DFT results

## gas-phase dissociation Ta(NtBu)(NMe2)3 → Ta(NMe2)3 + NtBu
r2SCAN-D4//ωB97X-D3(BJ) results
remark: not checked against measurements
D_0: 6.09 eV

## Ru (space group P63/mmc), cleavage through a sheet of Ti on Ru sites in the (0001) plane, Ti areal density 3.95 nm⁻², i.e. 1 per 4 in-plane primitive cells, uncharged cell, interlayer spacing 2.13 Å at the cut
r2SCAN results
rigid-body separation energy E_sep at a crack opening of 2.2 Å: 5.256 J/m2
rigid separation energy in the large-separation limit: 5.790 J/m2

## free-standing (100) slab of polar orthorhombic (Pca21) Hf0.5Zr0.5O2 with 6 cation layers, c-axis polarization, alternating hafnium and zirconium planes, HF uptake of 1 per 26 Å² per side
r2SCAN+rVV10 results
remark: not checked against measurements
surface stress component parallel to the 5.04 Å lattice vector (positive = tensile): 0.13 N/m
diagonal component of the surface stress tensor perpendicular to the 5.04 Å lattice vector (tension taken as positive): -0.01 N/m
absolute value of the shear surface stress τxy with x parallel to the 5.04 Å lattice vector: 2.11 N/m

## YB4 (space group P4/mbm), DFT-r2SCAN optimised crystal structure
r2SCAN + Boltzmann transport with a constant mean free path results
remark: not checked against measurements
three-axis-averaged transverse orbital Δρ/ρ(0) at Bℓ = 100 T nm (ℓ the mean free path): 3.8 %
three-axis-averaged transverse orbital Δρ/ρ(0) at Bℓ = 1000 T nm (ℓ the mean free path): 110 %
three-axis-averaged longitudinal orbital magnetoresistance at Bλ = 100 T·nm: 1.7 %
three-axis-averaged longitudinal orbital magnetoresistance at Bλ = 1000 T·nm: 25 %

## Si–O bond-breaking reaction of the SiO2 model cluster SiF3-OSiH3 with HO2⁻ (O–O bond retained) in water, plus 3 explicit H2O, etchant conc. 1 M, proceeding associatively
r2SCAN-D4/SMD//B3LYP-D4 results
remark: this method missed its lab check
Gibbs energy of activation at 25 °C taken as the largest increase from the reactants or any preceding minimum on or off the reaction path: 47.0 kJ/mol
log10 k (Eyring, per bond, k in s⁻¹, 25 °C, 1 M etchant): 4.6

## Y-doped, O-deficient tetragonal HfO2 (P42/nmc) with Y on 12.5% of cation sites and compensating vacancies on 3.12% of O sites, εxx = εyy = 0% referred to the polar phase's (111) plane, this phase's own lowest-energy orientation, one SQS realization, Hf28Y4O62
r2SCAN+rVV10 results
remark: the tetragonal cell is distorted, and is tetragonal only on average
mean atomic charge of Y from Bader analysis: 2.26 e
mean atomic charge of Hf from Bader analysis: 2.73 e
mean atomic charge of O from Bader analysis: -1.38 e

## gas-phase dissociative ionization e⁻ + AlMeEt → AlEt⁺ + CH3 + 2 e⁻
B2GP-PLYP-D3(BJ)//ωB97X-D3(BJ) results
remark: not checked against measurements
thermochemical threshold at 0 K: 9.28 eV

## a-SiO2 with a surface OH coverage of 4.1 per nm², tetrakis(dimethylamido)hafnium adsorbed on a full inhibitor layer of butyltrihydroxysilane (bound by Si(nBu)(OH)3 + H* → SiC4H11O2* + H2O; 2.8 per nm²), A = 1.45 nm² per cell
optB88-vdW//r2SCAN+rVV10 results
remark: not checked against measurements; one patch of a glass that a learned potential made; the slab has a lower form
molecular adsorption energy (negative if bound): -1.65 eV

## a-InGaZnO4 (cooling rate 3 K/ps), O atom (neighbours Zn at 1.91 Å (which has 4 O), Zn at 1.93 Å (4 O), In at 2.12 Å (5 O); H at 2.28 Å; 2.28 Å from the defect) at interstitial H (charge 0; as H on metal; nearest metals Zn at 1.7 Å, In at 2.4 Å, Ga at 2.5 Å, Ga at 2.6 Å and In at 3.0 Å)
r2SCAN results
remark: a learned potential made the glass; this form is never the stable one in HSE06
local s spin magnetization inside the PAW sphere: 0.005 electrons
p-electron spin moment of the atom within its PAW sphere: 0.166 electrons

## reaction Mo(CH3NCH2)(N(CH3)2)3* → Mo(N(CH3)2)3* + CH3NCH2* on Si-terminated hexagonal MoSi2(10-11)
RPBE//rev-vdW-DF2 results
remark: this method puts whole depositions too far uphill
ΔE_rxn (species adsorbed separately): -1.17 eV

## gaseous GaMe(OH)2⁺, doublet, cation of: dihydroxo(methyl)gallium
ωB97X-D3(BJ) results
Hirshfeld partial charge on gallium: 0.86 e
sum of Hirshfeld atomic charges over the CH3 ligand: 0.34 e
Hirshfeld (stockholder) charge on each hydroxo group: -0.10 e
net Hirshfeld spin population at the Ga site: 0.18
Hirshfeld-partitioned spin population of the methyl fragment: 0.73
sum of the O and H Hirshfeld spin populations in each hydroxo ligand: 0.05

## TiSi2 (131) surface (space group Fddd), outer planes as cut: TiSi2/TiSi2/TiSi2/TiSi2 at depths of 0.0/0.6/2.3/2.9 Å, axes: 4.8 × 8.3 × 8.5 Å
r2SCAN+rVV10//rev-vdW-DF2 results
remark: not checked against measurements
electron work function: 4.24 eV
measured: TiSi2 (Fddd): work function = 3.95 eV

## an O vacancy near the interface of amorphous HfO2 on amorphous InGaZnO4, 2.4 Å into the amorphous InGaZnO4 from interface 1, at a site bonded to 1 Ga + 2 In + 1 Zn
r2SCAN results
remark: one site in one model; one charge is only metastable; the glass itself may hold the carrier; includes a wider rearrangement of the stack; not converged with the cell's size; a lower structure may be missing; the same calculation in HSE06 missed its lab check
Fermi level above the amorphous InGaZnO4 VBM at which charge states +2 and 0 have equal formation energy: 2.04 eV

## amorphous mixed oxide of indium, gallium and zinc in the atomic proportions 1:3:2, Ga atom (bonded to 4 O; 2.94 Å from the defect) at interstitial H (charge -1; as H on metal; nearest metals Zn at 1.6 Å, Ga at 1.8 Å, Zn at 2.8 Å, Zn at 2.9 Å and Ga at 2.9 Å)
HSE06 on r2SCAN geometries results
remark: such values missed their lab check; a learned potential made the glass; usually not the lowest form at this charge
⁷¹Ga quadrupole coupling constant (C_Q): 15.6 MHz

## 4H-SiC (space group P63mc), P on Si's site next to a vacancy of Si, 4H polytype, charge -3, on the Si site with 4 C at 1.88 to 1.89 Å and the Si site with 4 C at 1.89 to 1.90 Å, atom: C with 3 Si at 1.77 Å, 2.1 Å from the defect
r2SCAN ΔSCF results
remark: such values missed their lab check
C 1s XPS chemical shift vs. the equivalent site in the defect-free crystal: -3.04 eV
C 1s binding energy minus its site-averaged value in the defect-free lattice: -3.07 eV
initial-state contribution to the C 1s core-level shift relative to the same site in the perfect crystal: -2.90 eV
screening contribution to the C 1s binding-energy shift with respect to the corresponding site in the pristine crystal: -0.14 eV

## NiSi (space group Pnma), gallium dopant on a nickel site (Ga(Ni))
r2SCAN + defect scattering theory results
remark: not checked against measurements
Δρ0,avg/c in the dilute limit: 11.3 μΩ cm per at.%
a-axis residual resistivity per atomic percent in the dilute limit: 7.82 μΩ cm per at.%
dρ_0,b/dc (c → 0): 11.5 μΩ cm per at.%
out-of-plane (c-axis) residual resistivity per at.%, dilute limit: 14.5 μΩ cm per at.%

## SiH4 on unterminated Si(111)-(2×2) adatom/rest-atom surface, not dissociated, surface concentration 0.65E14 cm-2
RPA+rSE@PBEsol//r2SCAN+rVV10 results
remark: not checked against measurements
adsorption energy (negative if bound): -0.22 eV

## CH3OH_ads → CH3O_ads + H_ads on silicon-terminated NiSi2(111)
harmonic transition-state theory on RPBE//rev-vdW-DF2 results
decadic logarithm of the forward rate coefficient in s⁻¹ at 200 °C: 9.0
decadic logarithm of the forward rate coefficient in s⁻¹ at 300 °C: 9.7
decadic logarithm of the forward rate coefficient in s⁻¹ at 400 °C: 10.1
log₁₀(k_−1/s⁻¹), reverse step, per site with θ = 1 for each reacting adsorbate, T = 300 °C: -0.5
log10 γ at 300 °C, γ = reaction probability per gas-surface collision: -7.1

## Cl-covered Si(001)-2×1, reaction GeH4(g) + Cl* → GeH3* + HCl(g) (exchange with a surface group; the two bonds swap partners) at a surface Ge atom next to Ge, 2.36 nm² cell
r2SCAN+rVV10 results
remark: not checked against measurements
E_ads before reaction (negative = bound): -0.14 eV
reaction energy ΔE, separated reactants → separated products: 0.07 eV
energy of the adsorbed products relative to the separated reactants, before desorption: 0.20 eV

## amorphous mixed oxide of indium, gallium and zinc in the atomic proportions 2:1:2, In atom (bonded to 5 O at 2.07 to 2.23 Å), quenched structure 2, no defects
HSE06 on r2SCAN geometries results
remark: such values missed their lab check, which had only other elements; a learned potential made the glass
indium-115 quadrupolar coupling C_Q: 281 MHz

## (Mg, Nb) co-doped layered hexagonal GaN with 16.7% Mg and 8.33% Nb on the cation sites, layers held flat, fully relaxed, single Ga36Mg8Nb4N48 SQS
r2SCAN+rVV10 results
remark: not checked against measurements
relative energy (wurtzite phase = 0): 315.7 meV per formula unit

## bcc Ta(110)/fcc Al(111) interface, stacking from bottom to top, 5:6 coincidence cell, strain ≤ 2.3%, close-packed rows rotated by 19° from one crystal to the next
r2SCAN results
remark: an idealized interface
interfacial spacing for aluminum on top of tantalum: 2.17 Å
minimum Ta-Al distance between the bottom Ta layer and the top Al layer: 2.72 Å

## the reaction CH3CH* → CH3C* + H* on N/Ti-terminated TiN(100)
optB88-vdW//rev-vdW-DF2 results
remark: the same calculation in rev-vdW-DF2 missed its lab check
ETS − EIS, with the adsorbed reactant as initial state: 0.99 eV

## antipolar Pbca phase of Hf0.5Zr0.5O2 with Yb substituted on 18.8% of the cation sites and 4.69% of the O sites vacant for charge compensation, fully relaxed, single Hf13Zr13Yb6O61 SQS
r2SCAN+rVV10 results
remark: not checked against measurements; the polar phase is strongly distorted; a more distorted form of the stress-free antipolar phase is lower
energy difference from the polar Pca2_1 phase, E − E(Pca2_1): -6.2 meV per formula unit

## gas-phase dissociation GaF3(OMe2) → GaF2(OMe2) + F
ωB97M-V//ωB97X-D3(BJ) results
remark: not checked against measurements
D_0: 5.54 eV

## the reaction SiF2(CH3)2* → SiF(CH3)2* + F* on W(110)
rev-vdW-DF2 results
remark: DFT didn't follow the whole path
d(Si–F) at the transition state for the bond being cleaved: 1.70 Å
modulus of the imaginary harmonic frequency of the transition structure on a rigid slab: 142 1/cm
q_ads(TS), net Bader charge: -0.22 e
zero-point energy contribution to the forward activation barrier: -0.02 eV

## reaction Rh(MeCp)(chd)(g) + 1/2 chd(g) → Rh(s) + 5/2 C6H6(g) + 2 H2(g), chd: 1,3-cyclohexadiene
r2SCAN+rVV10//rev-vdW-DF2 results
remark: this method missed its lab check, putting depositions too far uphill
electronic energy change of the reaction, ΔE: -0.20 eV
Gibbs free energy change at 200 °C for gaseous reactants and products each at 1 bar: -2.44 eV
Gibbs free energy change at 300 °C for gaseous reactants and products each at 1 bar: -2.82 eV
Gibbs free energy change at 400 °C for gaseous reactants and products each at 1 bar: -3.20 eV

## HfO2 in non-crystalline form, reaction Hf-O + NH3 → Hf-NH2 + H-O of one molecule with one Hf-O bond, attack at the Hf of one HfO6 unit, 2.25 Å bond taken as typical, leaving O shared by 3 Hf at 106° and 140° to this bond
rev-vdW-DF2 on r2SCAN+rVV10 geometries results
remark: the same calculation in r2SCAN+rVV10 missed its lab check on reaction energies; a learned potential made the glass; other bonds change too; the search is unsure in glasses with a metal; the attacked bond doesn't fully break
ΔrE relative to the infinitely separated molecule and glass, negative if exoergic: 1.49 eV

## surface reaction MoO2Cl2(ads) + B(ads) → MoO2Cl(ads) + BCl(ads) on Mo(110)
RPBE//rev-vdW-DF2 results
remark: this method puts whole depositions too far uphill
ΔE_rxn (species adsorbed separately): -0.05 eV

## [ZrCl2(H2O)6]2+ in water, triangular dodecahedral, 2S+1 = 1
B3LYP-D4/C-PCM with 12 explicit outer waters results
Zr–Cl bond length (avg.): 2.534 Å
mean bond length ⟨Zr–Ow⟩: 2.269 Å
number of hydrogen bonds accepted from the solute by outer-shell water molecules: 9
number of HOH···solute hydrogen bonds from the outer waters: 1

## In-terminated InAs(001) capped with Al2O3, Al atom (bonded to 5 O at 1.81 to 2.21 Å; 1.4 Å into the amorphous Al2O3 from the interface) in a stack
r2SCAN ΔSCF on HSE06 geometries results
remark: atoms' shifts narrowly missed their lab check; one small model of the interface; the frozen core made Al's shifts 12% off in test molecules
Al 2p core-level shift with respect to the mean binding energy in the a-Al2O3 interior: 0.42 eV

## Ge(110) with a monolayer of H (one on each outermost Ge atom), etch step (*Ge)(*GeH)2GeH + HF(g) + H2O(g) → (*Ge)(*GeH)2GeF + H2(g) + H2O(g) (HF replacing H, with H2O as the proton's relay), simulation cell of 1.36 nm²
HSE06-D3(BJ)//r2SCAN+rVV10 with a CCSD(T) cluster correction results
remark: r2SCAN+rVV10 missed its lab check on barriers
forward barrier from the adsorbed state: 2.03 eV
energy of the transition state with respect to the infinitely separated reactants: 1.44 eV
reverse barrier height measured from the adsorbed product state: 2.03 eV